Simulation summary

- Li3As (space group P63/mmc): r²SCAN mean energy of the longitudinal polar phonons 41 meV
- SrAlH5 (strontium aluminum hydride) (space group #57): r²SCAN mean energy of the longitudinal polar phonons 96 meV